Calculated properties

When an ordered monolayer of the aminosilane C12H29NSi (O-H* + R-SiMe2(NMe2) → O-SiMe2R* + HNMe2, R = octyl) on β-Si3N4(0001) terminated with 6.0 OH nm⁻² and 6.0 NH nm⁻² (2 molecules per nm², 1 per cell) is calculated with rev-vdW-DF2 (remark: not checked against measurements), the per-molecule reaction energy ΔEr (from the uncoated surface and gaseous reactant, ΔEr < 0 favorable) is -1.30 eV and the reaction energy per unit area relative to the uncoated surface and gas-phase molecules (negative = favorable) is -2.6 eV/nm².

When an O atom (neighbours Ga at 1.82 Å (which has 4 O), Zn at 1.92 Å (4 O), Zn at 1.99 Å (4 O); 2.47 Å from the defect) at interstitial H (charge -1; as H on metal; nearest metals Zn at 1.7 Å, In at 2.0 Å, Ga at 2.4 Å, Zn at 3.0 Å and Ga at 3.1 Å) in InGaZnO4 quenched into the amorphous state at 3 K ps⁻¹ is calculated with HSE06 ΔSCF on r²SCAN geometries (remark: not checked against measurements; a learned potential made the glass; usually not the lowest form at this charge; without the cell's charged background, about 0.2 eV higher per unit of positive charge), the O 1s XPS binding energy shift vs. the mean over O atoms in the defect-free film is -0.58 eV.

When an adlayer of NiCp on Si-terminated NiSi2(111) (1.15 nm² cell) is calculated with rev-vdW-DF2, the work function at a coverage of 3.5 per nm² is 4.01 eV, the mean Bader charge per adsorbate at 3.5 per nm² is -0.46 e, the work function at a coverage of 5.2 per nm² is 4.70 eV and the mean Bader charge per adsorbate at 5.2 per nm² is -0.46 e.

We ran DLPNO-CCSD(T)/CBS//B3LYP-D4 plus ωB97M-V/SMD solvation on HF-mediated Si–O bond scission in the SiO2 model cluster Si(OH)2F-OSiH3 in water (no further explicit waters, etchant at 1 mol/L, associative path) (remark: this method missed its lab check) and found that its relative Gibbs energy of the pre-reactive complex (25 °C, separated reactants as zero) is 12.1 kJ/mol, its ΔG at 25 °C from the separated reactants to the first transition state (Si–F bond formation with hydrogen transfer) is 102.9 kJ/mol, its G(first intermediate, adduct) − G(separated reactants) at 25 °C is 7.0 kJ/mol, its ΔG of TS2 vs. separated reactants (H transfer, 25 °C) is 104.2 kJ/mol, its ΔG(separated reactants → adduct Int2) at 25 °C is 27.6 kJ/mol and its Gibbs free energy change from the separated reactants to the product complex at 25 °C is 0.5 kJ/mol.

When the gas-phase dissociative ionization e⁻ + CH3I → CH2I + H⁺ + 2 e⁻ is calculated with B2GP-PLYP-D3(BJ)//ωB97X-D3(BJ) (remark: this method's mean absolute error is over its lab check's limit), the thermodynamic threshold energy at 0 K is 17.79 eV.

When gaseous Ga(OEt)3⁺ (doublet, cation of: triethoxogallium) is calculated with ωB97X-D3(BJ), the shortest distance from the central gallium atom to a ligand oxygen atom is 1.728 Å, the largest Ga–O separation between centre and ligand is 1.964 Å, the smallest O–Ga–O valence angle is 98 degrees and the largest oxygen–gallium–oxygen bond angle is 157 degrees.

When the reaction MoCp2Cl2* + Al(CH3)3* → MoCp2Cl* + Al(CH3)3Cl* on Mo(110) is calculated with rev-vdW-DF2 (remark: the barrier may be far too high, as the path may not begin at the reactant's lowest pose; DFT didn't follow the whole path), the stretched Mo-Cl bond length in the TS geometry (bond breaking) is 2.53 Å, the TS Cl···Al distance (bond formation) is 4.47 Å, the ν‡ (magnitude of the imaginary frequency, fixed slab) is 13 cm^-1 and the zero-point energy correction to the forward activation energy is 0.03 eV.

We ran binary-encounter-Bethe (BEB) theory on Hartree-Fock orbitals with an ωB97M-V threshold on gaseous SiH2(NiPr2) (name: (diisopropylamido)dihydridosilicon) (remark: not checked against measurements) and found that its 8 eV total electron ionisation (EI) cross-section is 0.259 Å², its 10 eV total electron ionisation (EI) cross-section is 0.671 Å², its 12 eV total electron ionisation (EI) cross-section is 1.17 Å², its 15 eV total electron ionisation (EI) cross-section is 2.85 Å², its 20 eV total electron ionisation (EI) cross-section is 7.56 Å² and its 30 eV total electron ionisation (EI) cross-section is 14.7 Å².

When gaseous MoO(Me-amd) (name: (N,N'-dimethylacetamidinato)oxomolybdenum) is calculated with r²SCAN-D4//ωB97X-D3(BJ) (remark: the doublet is spin-contaminated, so the true gap may differ much), the E_elec(S = 1/2) − E_elec(S = 3/2) is 0.40 eV.

We ran rev-vdW-DF2 on subsurface interstitial N under the Si-terminated C54-TiSi2(111) surface (axes a < b < c, 1.5 N atoms/nm², most stable site up to 2.15 Å deep) (remark: this method missed its lab check on pure metals; the clean surface is partly reconstructed) and found that its nitrogen absorption energy (gas reference: NH3 minus 3/2 H2, negative for exothermic uptake) is 0.22 eV and its ΔE vs. N(ads) is 0.69 eV.

When a Br-for-O substitution (Br(O)) in α-quartz SiO2 [No. 154] (with the pure elements as reservoirs) is calculated with hybrid DFT (HSE06) (remark: not checked against measurements), the E_form (EF at midgap) is 5.27 eV, the favored charge state for the Fermi level at the gap center is 1 e, the formation energy E_f of the defect with charge +1 for a Fermi level at the top of the valence band is 1.36 eV and the formation energy E_f of the defect with charge -1 for a Fermi level at the top of the valence band is 12.25 eV.

When 2H-MoSe2 (P63/mmc) with Cl on 6.25% of the Se sites (2.0×10²¹ cm⁻³) (bulk layered crystal, periodic array of neutral dopants, at the undoped r2SCAN+rVV10 lattice, no spin-orbit coupling) is calculated with r²SCAN on r²SCAN+rVV10 geometries (remark: the same calculation in HSE06 missed its lab check; the sampled k-points may miss some valleys), the Drude effective mass of the pure host with as many conduction electrons on a homogeneous positive background is 0.773 m₀ and the unscreened plasma frequency of the undoped host with the same number of electrons in a jellium background is 1.90 eV.

When Pt5ZnAs [P4/mmm] (r2SCAN structure) is calculated with LAK + Boltzmann transport with a constant relaxation time (remark: the same calculation in r2SCAN missed its lab check on Hall coefficients for a constant mean free path), the weak-field ordinary Hall coefficient at 295 K with the magnetic field along the a axis is 3.68 ×10⁻¹⁰ m³/C, the RH (ordinary, B → 0, B ∥ c, T = 295 K, negative if electron-like) is 2.59 ×10⁻¹⁰ m³/C and the direction-averaged ordinary low-field Hall coefficient RH at 295 K (negative for electrons) is 3.31 ×10⁻¹⁰ m³/C.

We ran a collision-limit estimate on CCSD(T)//PBE0-D3(BJ) with Lindemann falloff on the gas-phase reaction Rh2Cl2(PF3)4 → Rh2Cl2(PF3)3 + PF3 (remark: not checked against measurements) and found that its log10(k_max / s⁻¹) at 300 °C in 100 Pa N2, with k_max an upper bound on the rate constant is -0.6.

When an O atom (neighbours In at 2.05 Å (which has 5 O), In at 2.11 Å (6 O), In at 2.15 Å (6 O)) in In-Ga-O in the amorphous phase (In:Ga at. ratio 3:1) (defect-free, quenched sample 1, 1 eV broadening, energy scale calibrated to ZnO's measured peak) is calculated with r²SCAN with a full core hole (remark: such values missed their lab check; a learned potential made the glass), the oxygen K-edge photoabsorption onset (defined by σ reaching 0.25 Mb) is 531.59 eV, the spectral centroid Ec of the oxygen K-edge absorption in the range 528 to 548 eV is 538.29 eV, the O K-edge NEXAFS peak position (1st of 4) is 533.4 eV, the E_peak (O K-edge XAS, 2nd of 4 peaks) is 537.0 eV, the position of the 3rd of 4 oxygen K-edge X-ray absorption peaks is 539.5 eV and the O K-edge XAS peak position (4th of 4 peaks) is 543.6 eV.

We ran hybrid DFT (HSE06) on Na in an interstitial position (Na(i)) in YAG (Y3Al5O12) (remark: a lower state may be missing; the carriers may be the host's own; this method missed its lab check on levels) and found that its PL FWHM (300 K, hole capture, initial charge 0) is 0.66 eV.

When the gas-phase dissociation SnCl3(OMe)⁻ → SnCl2(OMe)⁻ + Cl is calculated with ωB97M-V//ωB97X-D3(BJ) (remark: not checked against measurements), the 0 K dissociation energy is 1.99 eV.

We ran B2GP-PLYP-D3(BJ)//ωB97X-D3(BJ) on the gas-phase ion-pair formation e⁻ + c-C4F7 → c-C4F6⁺ + F⁻ + e⁻ (parent molecule: heptafluorocyclobutyl radical) (remark: not checked against measurements) and found that its thermodynamic threshold energy at 0 K is 9.90 eV.

We ran scalar-relativistic CCSD(T) on a pair of neutral N and K atoms in vacuum (lowest electronic state found, relative to the separate atoms) (remark: not checked against measurements) and found that its interatomic potential at 0.8 Å is 72.57 eV, its interatomic potential at 0.9 Å is 41.90 eV, its interatomic potential at 1 Å is 24.79 eV, its interatomic potential at 1.1 Å is 15.26 eV, its interatomic potential at 1.2 Å is 9.895 eV and its interatomic potential at 1.3 Å is 6.772 eV.

When the reaction Ti-O + H2O → Ti-OH + H-O of one molecule with one Ti-O bond in amorphous TiO2 (at one 1.92 Å bond picked as typical, with the attacked Ti bonded to 6 O, and the leaving O to 3 Ti at angles of 97° and 155° to the bond) is calculated with r²SCAN+rVV10 (remark: a learned potential made the glass; other bonds change too; the attacked bond doesn't fully break), the zero-point vibrational energy correction to the reaction energy (isolated molecule and bare glass as reactants) is 0.14 eV.

We ran r²SCAN+rVV10 on the etch step (*Si)GeH(OH)2 + HF(g) + H2O(g) → *SiH + GeHF(OH)2(g) + H2O(g) (HF breaking the last Ge-Si back bond, with H2O as the proton's relay) on Si(111), with one H on each top Si atom (1.15 nm² cell) and found that its outward surface dipole change per cell from before to after the step, with any gas-phase product removed is 0.03 e Å.

When ZnMe2 adsorbed on hydroxylated β-Ga2O3(010), with 5.8 terminal OH and 5.8 bridging OH per nm² (coverage 0.73 per nm², reacted: split into ZnCH3 (on O) and CH3 (on Ga), 1 Zn-C bond opened) is calculated with r²SCAN+rVV10 (remark: not checked against measurements; other products may be lower), the E_ads for reactive adsorption from the gas phase (negative if exothermic) is -1.43 eV.

When the transition state of the gas-phase protolysis TiCpCl3 + HCOOH → Ti(HCOO)CpCl2 + HCl (singlet path) is calculated with ωB97X-D3(BJ), the length of the developing hydrogen–chlorine bond is 1.39 Å and the Mayer bond order of the developing hydrogen–chlorine bond is 0.74.

We ran r²SCAN-D4//PBE0-D3(BJ) on the gas-phase reaction ZrCl3(NH2) → ZrCl2(NH2) + Cl (remark: not checked against measurements) and found that its bond dissociation energy at 298 K (as an enthalpy) is 484.3 kJ/mol.